First-principles data

Crystal  Symmetry  Case  Method  Remark  Result
rhombohedral GeSi11  R3, No. 146  neutral interstitial H, in the silicon-rich limit, using a cell of 48 atoms  r2SCAN+rVV10  -  E_f 1.69 eV
trigonal NaBa3Ru2O9  P-3m1, No. 164  Ca dopant on a Ba site (site 1 of 2), 1 out of 6  r²SCAN  -  electronic density of states near the Fermi level (within about 0.4 eV) 0.637 states/eV per atom
infinite-layer SrCuO2  -  Si dopant on a Cu site, 1 out of 8  r²SCAN  -  ΔE_sub -5.20 eV
Y6Rh5Cu  Cmmm  (010) surface, 7.2 Å film  PBEsol+DMFT  -  maximum dynamically screened moment of a d shell in the paramagnetic state 0.052 μB; instantaneous d-shell moment (maximum over sites) 1.183 μB; m*/m_band 1.040
hexagonal Ba4MgAg2  P63/mmc, No. 194  neutral Mg antisite on the Ag site, simulation box of 42 atoms  r²SCAN  doubtful: the result may have an error that comes from the set-up or the analysis  average outward displacement of the defect's nearest neighbors 0.035 Å
NbPt2  Immm  In substituting for Pt, 1 in 18  optB88-vdW  -  electronic density of states near the Fermi level (within about 0.4 eV) 0.553 states/eV per atom
Hf5S8Se2  C2/m  sheet, 1 layer  r2SCAN+D3(BJ)  -  valence band maximum below the vacuum level 6.42 eV
BaMgAuGa2  Imm2  (100) surface, 6.7 Å film  HISS+SOC  doubtful: it includes the strain energy of another functional's geometry  surface energy 0.85 J/m²
trigonal RbNaPb2As2  P3m1, No. 156  -  MS1  -  CBM effective mass 0.30 m0
(010)-oriented monoclinic Al4PAsSb2 surface  Cm, No. 8  10.4-Å-thick slab  HSEsol  -  valence band maximum below the vacuum level 5.60 eV
orthorhombic Ti2Ru3RhAl2  Pmm2, No. 25  neutral Ti antisite on the Ru site (next to 2 Al and 6 Ti), 32-atom cell, chemical potentials of the pure elements  r2SCAN-L  doubtful: it includes the strain energy of another functional's geometry  E_f 1.78 eV
orthorhombic BaLa2Te4  Cmcm, No. 63  Bi dopant on a Te site (next to 2 Ba and 2 La), 1 out of 16  AM05  doubtful: it includes the strain energy of another functional's geometry  ΔE_sub 2.46 eV
SrLa4Se5  I4/mmm  (100) surface, 8.5 Å film  r2SCAN+D3(BJ)  -  work function Φ 2.24 eV
orthorhombic Pd6AuCu2Sn3  Pmmm, No. 47  -  r²SCAN  -  unit-cell edge length a 3.871 Å; unit cell dimension b 4.049 Å; lattice parameter c 12.14 Å
triclinic YPSe4  P-1, No. 2  atomically thin sheet, thickness 1 layer  r2SCAN+D3(BJ)  -  E_f -0.94 eV per atom
orthorhombic Zr3Ga5  Cmcm, No. 63  -  HISS  -  calculated energy band gap 0.00 eV
rhombohedral Pd2Sn4Sb  R-3m, No. 166  neutral missing Sn atom (4-fold site), simulation box of 28 atoms  PBEsol  -  electronic density of states near the Fermi level (within about 0.4 eV) 0.451 states/eV per atom
trigonal Co2GaGe2  P-3m1, No. 164  -  mBEEF  -  electronic density of states near the Fermi level (within about 0.4 eV) 0.374 states/eV per atom
trigonal ordered Sn0.6Ge0.4Se2  P-3m1, No. 164  -  HSEsol  -  electronic density of states near the Fermi level (within about 0.4 eV) 0.182 states/eV per atom
hexagonal Mg3La3PdAu2  P-62m, No. 189  -  PBEsol  -  E_f -0.63 eV per atom
CoGa2  Cmcm  -  LDA  -  electronic density of states near the Fermi level (within about 0.4 eV) 0.419 states/eV per atom
(100)-oriented tetragonal CuIn2AsS2 surface  I-4m2, No. 119  8.1-Å-thick slab  r2SCAN+D3(BJ)  -  valence band maximum below the vacuum level 4.81 eV
rhombohedral BaBiO3  -  Lu dopant on a Ba site, 1 out of 6  PET-OMAD-S (machine-learned potential)  -  ΔE_sub 0.32 eV
Ga3Al5P4As4  R3m  neutral Al-on-Ga antisite (next to 1 As and 3 P), 48-atom cell  HSE06  -  calculated width of the largest electronic gap close to EF 1.732 eV; calculated E_gap (HOMO-LUMO) 1.732 eV